Calculated properties

compound, space group, system, functional, remark, result
BiNF₃, C2/c, -, r²SCAN+rVV10, -, atomic volume 15.9 Å^3/atom
Mg₇Cu₂O₉, P1̄, -, HSE06, -, electronic part of the relative permittivity (εel) 3.49; refr. index 1.87; refractive index anisotropy (Δn) 0.119; reflectance in the transparent region below the gap 0.092; clamped-ion polarisability 18.3 Å³ per formula unit
AuInSnS3, Cmcm, electrons, r²SCAN + spin-orbit coupling, "The undoped crystal's own electrons and holes change the coefficient by 10 μV/K or more up to 10¹⁸ per cm³ at 900 K, and the second set's often at heavier doping and lower temperature too. Those values hang on the gap, and on giving electrons and holes the same relaxation time. r2SCAN usually makes a gap too narrow. HSE06 gives these bands a gap of 1.26 eV", thermoelectric power (TEP) at 900 K with doping of 1e+18 per cubic centimetre -444 μV/K; thermoelectric power (TEP) at 900 K with doping of 1e+19 per cubic centimetre -479 μV/K; thermoelectric power (TEP) at 900 K with doping of 1e+20 per cubic centimetre -288 μV/K; thermoelectric power (TEP) at 900 K with doping of 1e+21 per cubic centimetre -119 μV/K
Ba3Si2As4, C2/c, electrons, HSE06 + spin-orbit coupling, -, thermoelectric power (TEP) at 300 K with doping of 1e+18 per cubic centimetre -421 μV/K; thermoelectric power (TEP) at 300 K with doping of 1e+19 per cubic centimetre -230 μV/K; thermoelectric power (TEP) at 300 K with doping of 1e+20 per cubic centimetre -89 μV/K; thermoelectric power (TEP) at 300 K with doping of 1e+21 per cubic centimetre -33 μV/K